[r2SCAN ΔSCF on r2SCAN+rVV10 geometries] α-cristobalite SiO2(101) with 4.9 single silanols per nm², surface O atom (bonded to H and Si, and to Hf of the adsorbate; 0.1 Å above the adsorbate-free surface's top heavy atom; one of 2 alike) beside intact adsorbed HfF4, coverage 0.61 per nm² (remark: its lab check passed, but had no case like this): binding energy Eb of the oxygen 1s level with respect to the vacuum level of the surface without adsorbates (calibrated to one measured line) = 539.70 eV, ΔBE(O 1s) vs. the substrate peak = 1.73 eV, initial-state O 1s chemical shift referenced to the substrate signal = 1.22 eV, final-state component of the O 1s CLS (referenced to the substrate line) = 0.51 eV
[r2SCAN ΔSCF on r2SCAN+rVV10 geometries] bare α-Al2O3(0001), surface O atom (bonded to 5 Al; 2.2 Å below the adsorbate-free surface's top heavy atom; one of 2 alike) beside intact adsorbed MgCp2, coverage 0.73 per nm² (remark: its lab check passed, but had no case like this; partly dissociated, with a bond stretched by over 18%): binding energy Eb of the oxygen 1s level with respect to the vacuum level of the surface without adsorbates (calibrated to one measured line) = 535.68 eV, ΔBE(O 1s) vs. the substrate peak = 0.34 eV, initial-state O 1s chemical shift referenced to the substrate signal = 0.39 eV, final-state component of the O 1s CLS (referenced to the substrate line) = -0.05 eV
[r2SCAN ΔSCF on r2SCAN+rVV10 geometries] amorphous HfO2 with 6.7 OH per nm², surface O atom (bonded to H and Hf; accepting an H bond from O, donating an H bond to O; 1.5 Å below the surface's top heavy atom; one of 2 alike) (remark: its lab check passed, but had no case like this; one small patch, and a learned potential made the glass): vacuum-referenced O 1s core-level binding energy calibrated against one experimental peak = 535.20 eV, ΔBE(O 1s) vs. the substrate peak = 0.85 eV, initial-state O 1s chemical shift referenced to the substrate signal = -0.16 eV, final-state component of the O 1s CLS (referenced to the substrate line) = 1.01 eV